Calculated properties

formula & space group & theory & mean atomic volume [A^3/atom] \\
\hline
RbLaSe$_{3}$ & Pmmn, No. 59 & r²SCAN+rVV10 & 31.2 \\